Computed values

DFT-PBEsol run on orthorhombic BaNb₂O₆ (space group Pmma, orthorhombic), biaxially strained by -1.2% in the (001) plane (remark: doubtful: the result may have an error that comes from the set-up or the analysis) finished: me* = 0.60 m_0
hybrid DFT (HSE06) run on 9R perovskite BaSiO₃, biaxially strained by -1.5% in the (0001) plane finished: me* = 0.42 m_0
DFT (r2SCAN) run on monoclinic Pb₂Hf₂ZrO₈ (space group C2/m, monoclinic) (remark: doubtful) finished: me* = 1.04 m_0
MVS run on PF3 (space group P63), at 3 GPa (remark: doubtful) finished: me* = 1.84 m_0
HSE06+D3(BJ) run on monoclinic C₄H₄Br₂HgN₂ (space group C2/c, monoclinic) finished: me* = 2.05 m_0
DFT-PBEsol run on monoclinic Mg₃Al₂SiO₈ (space group Cm, monoclinic) finished: me* = 0.35 m_0
r2SCAN+rVV10 run on monoclinic Bi₃ScS₃Te₃ (space group Pm, monoclinic) (remark: doubtful) finished: me* = 0.30 m_0
rVV10 run on monoclinic C₈H₁₈N₂Te₄ (space group C2/m, monoclinic), biaxially strained by -1.5% in the (100) plane finished: me* = 1.29 m_0
rev-vdW-DF2 run on orthorhombic CN₆O (space group Pnma, orthorhombic) (remark: doubtful) finished: me* = 3.17 m_0
OFR2 run on tetragonal Cs₂TeAt₆ (space group I4/m, tetragonal), keeping the Rb₂TeAt₆ lattice finished: me* = 0.26 m_0
MS0 run on orthorhombic HfO₃ (space group Cmcm, orthorhombic), biaxially strained by -1% in the (010) plane finished: me* = 0.90 m_0
LDA+U run on Cs3VO4 (space group Imm2) finished: me* = 0.59 m_0
DFT (r2SCAN) run on InGa3Al4N8 (space group P3m1), at 3 GPa finished: me* = 0.35 m_0
SCAN run on orthorhombic ThSeF₂ (space group Pmmn, orthorhombic) finished: me* = 2.90 m_0
optPBE-vdW run on monoclinic InAl₃P₂SbAs (space group Cm, monoclinic), biaxially strained by -2% in the (100) plane (remark: doubtful) finished: me* = 0.32 m_0
DFT-PBEsol run on Cs2Ca2H2Cl3F (space group Cmcm) finished: me* = 0.57 m_0
DFT-PBEsol run on rhombohedral Sn₂Cd₃Se₃Te₂ (space group R3m, rhombohedral) finished: me* = 0.57 m_0
rVV10 run on C10H8Br2Cl2P2Pt (space group P-1) (remark: doubtful) finished: me* = 1.06 m_0
DFT (LDA) run on rhombohedral Tl₂O (space group R3̄m, rhombohedral) (remark: doubtful: the gap is so narrow that the bands may be inverted) finished: me* = 0.11 m_0
r2SCAN+D3(BJ) run on rhombohedral CaTiCl₆ (space group R3̄m, rhombohedral) (remark: doubtful: it relaxed to a cell whose proportions differ from the given one's by over 8%) finished: me* = 2.91 m_0
DFT (LDA) run on triclinic C₂₆H₁₂S₈ (space group P1̄, triclinic), at a pressure of 1 GPa (remark: doubtful) finished: me* = 2.14 m_0
DFT (r2SCAN) run on monoclinic Zn₂Sb₂O₇ (space group C2/m, monoclinic), uniaxial strain ε = -1.2% along [001] (remark: doubtful: the cell may not be fully relaxed) finished: me* = 0.29 m_0
DFT-PBEsol run on tetragonal Rb₂InH₅ (space group P4/mmm, tetragonal) finished: me* = 0.39 m_0
GLLB-SC run on orthorhombic PbH₃Cl (space group Cmc2₁, orthorhombic), at a pressure of 1 GPa finished: me* = 0.48 m_0